Compound & System & Functional & Remark & Energy of the transition state less that on the clean surface, both relative to the gas [eV] \\
\hline
the reaction SiHCl3* → SiCl3* + H* on Co/Si-terminated CoSi(100) precovered with 13.7 Si per nm² & 1.17 nm² cell & r2SCAN+rVV10//rev-vdW-DF2 & the same calculation in rev-vdW-DF2 missed its lab check on clean surfaces' barriers; the slab's lower magnetic state isn't used; it binds differently on the clean surface; the clean surface's value is doubtful & 1.65 \\
the reaction HCOOH* → HCO* + OH* on Ru(0001) precovered with 1.3 dmbd per nm² & 1.59 nm² cell, dmbd: 2,3-dimethylbutadiene & RPBE//rev-vdW-DF2 & the clean surface's cell may differ in width & 0.05 \\
Si$_2$H$_6$* → SiH$_3$SiH$_2$* + H* on Si-terminated C54-TiSi$_2$(111) with preadsorbed C$_6$H$_6$ at 1.7 nm⁻² & supercell area of 1.82 nm² & r2SCAN+rVV10//rev-vdW-DF2 & the same calculation in rev-vdW-DF2 missed its lab check on clean surfaces' barriers; the clean surface's value is doubtful; the clean surface's cell may differ in width & -0.03 \\
reaction HCOOH* → HCO* + OH* on Rh(211) precovered with 1.7 (MeCp) per nm² & supercell area of 1.78 nm² & rev-vdW-DF2 & this method missed its lab check on clean surfaces' barriers; the layer has a lower arrangement that the search missed; the clean surface's cell may differ in width & -0.13 \\
reaction chd* → cyclo[CH2CHCHCHCHCH]* + H* on Mo(110) precovered with 2.3 acac per nm² & 1.75 nm² cell, acac: acetylacetonate, chd: 1,3-cyclohexadiene & optB88-vdW//rev-vdW-DF2 & the same calculation in rev-vdW-DF2 missed its lab check on clean surfaces' barriers; the layer has a lower arrangement that the search missed; the clean surface's cell may differ in width & 1.15 \\
reaction RhF6* + H* → RhF5* + HF* on Si-terminated MnP-type RhSi(011) (axes b < a < c) precovered with 12.6 H per nm² & supercell area of 1.58 nm² & RPBE//rev-vdW-DF2 & the layer rearranges into a higher form than its reference, and a lower one may exist; only an estimate, as no saddle converged; the clean surface's value is doubtful & 1.58 \\
the reaction (CH3)2NNH2* → N(CH3)2* + NH2* on Ir(111) precovered with 7.8 NH per nm² & 1.03 nm² cell & r2SCAN+rVV10//rev-vdW-DF2 & the same calculation in rev-vdW-DF2 missed its lab check on clean surfaces' barriers; the layer has a lower arrangement that the search missed; it binds differently on the clean surface & 1.54 \\
dissociation of adsorbed SiCl$_4$ into adsorbed SiCl$_3$ and Cl on the Co-covered, Si-terminated CoSi$_2$(111) surface (5.4 Co nm⁻²) & supercell area of 1.12 nm² & optB88-vdW//rev-vdW-DF2 & the same calculation in rev-vdW-DF2 missed its lab check on clean surfaces' barriers; the program warned about an electronic state; the saddle is mainly another motion than the bond's breaking; it binds differently on the clean surface & -1.41 \\
the reaction AlI3* → AlI2* + I* on Al-terminated θ-CuAl2(001) precovered with 15.7 Al per nm² & 1.46 nm² cell & r2SCAN+rVV10//rev-vdW-DF2 & the same calculation in rev-vdW-DF2 missed its lab check on clean surfaces' barriers; the clean surface's value is doubtful & 0.00 \\
reaction SiHCl3* → SiHCl2* + Cl* on Si-terminated PtSi(011) (axes b < a < c) precovered with 3.8 CH2CHCH2 per nm² & supercell area of 1.58 nm² & r2SCAN+rVV10//rev-vdW-DF2 & the same calculation in rev-vdW-DF2 missed its lab check on clean surfaces' barriers; the barrier may be too high, as the path starts above the reactants' lowest state; the layer rearranges into a higher form than its reference, and a lower one may exist; DFT didn't follow the whole path; the clean surface's value is doubtful & 1.19 \\
the reaction N(CH3)2* → CH3NCH2* + H* on Al-terminated Al3Ti(110) precovered with 11.4 C per nm² & 1.4 nm² cell & optB88-vdW//rev-vdW-DF2 & the same calculation in rev-vdW-DF2 missed its lab check on clean surfaces' barriers; the barrier may be too high, as the path starts above the reactants' lowest state; the surface itself rearranges; may include a further rebuilding of the surface & -1.28 \\
the reaction Si2H6* → SiH3SiH2* + H* on Ni/Si-terminated NiSi(111) precovered with 2.6 PF3 per nm² & 1.16 nm² cell & rev-vdW-DF2 & this method missed its lab check on clean surfaces' barriers; the layer rearranges into a higher form than its reference, and a lower one may exist; it binds differently on the clean surface; the clean surface's value is doubtful & 0.48 \\
the reaction Al(C2H5)3* → Al(C2H5)2* + C2H5* on Al/Ni-terminated NiAl(110) precovered with 3.0 Me-amd per nm² & 1.64 nm² cell, Me-amd: N,N'-dimethylacetamidinate & r2SCAN+rVV10//rev-vdW-DF2 & the same calculation in rev-vdW-DF2 missed its lab check on clean surfaces' barriers; the barrier may be too high, as the path starts above the reactants' lowest state; it binds differently on the clean surface; the clean surface's cell may differ in width & 1.91 \\
reaction Mo((CH3)3CN)2(N(CH3)2)2* → Mo(CH3C(CH2)(CH3)N)((CH3)3CN)(N(CH3)2)2* + H* on Si-terminated tetragonal MoSi2(112) precovered with 4.8 Cl per nm² & supercell area of 1.65 nm² & r2SCAN+rVV10//rev-vdW-DF2 & the same calculation in rev-vdW-DF2 missed its lab check on clean surfaces' barriers; the surface itself rearranges; the layer rearranges into a higher form than its reference, and a lower one may exist; it binds differently on the clean surface & 1.71 \\
Al(C$_2$H$_5$)$_3$* → Al(C$_2$H$_5$)$_2$* + C$_2$H$_5$* over Al$_3$Sc(111) terminated by Al and Sc, N(CH$_3$)$_2$ precoverage 3.4 nm⁻² & supercell area of 1.16 nm² & optB88-vdW//rev-vdW-DF2 & the same calculation in rev-vdW-DF2 missed its lab check on clean surfaces' barriers; the layer rearranges into a higher form than its reference, and a lower one may exist; it binds differently on the clean surface & 1.36 \\
reaction Ru(acac)3* + H* → Ru(acac)2* + Hacac* on Al-terminated RuAl(100) precovered with 11.2 H per nm² & 1.61 nm² cell, Hacac: acetylacetone (enol), acac: acetylacetonate & RPBE//rev-vdW-DF2 & the barrier may be far too high, as the path may not begin at the reactant's lowest pose; a lower path, on which other bonds change too, may exist; the clean surface's value is doubtful; only an estimate, as no saddle converged; the clean surface's cell may differ in width; it binds differently on the clean surface & 1.46 \\
the reaction Si2Cl6* → SiCl2SiCl3* + Cl* on Si-terminated NiSi2(111) precovered with 15.6 Ni per nm² & 1.15 nm² cell & RPBE//rev-vdW-DF2 & the saddle is mainly another motion than the bond's breaking; it binds differently on the clean surface & -0.57 \\
Si$_3$H$_8$* → SiH$_3$SiH$_2$* + SiH$_3$* step on Si-terminated TaSi$_2$(10-12) already holding 3.9 N(CH$_3$)$_2$* per nm² & supercell area of 1.53 nm² & optB88-vdW//rev-vdW-DF2 & the same calculation in rev-vdW-DF2 missed its lab check on clean surfaces' barriers; the surface itself rearranges; the layer rearranges into a higher form than its reference, and a lower one may exist; only an estimate, as no saddle converged; it binds differently on the clean surface; the clean surface's value is doubtful & 1.77 \\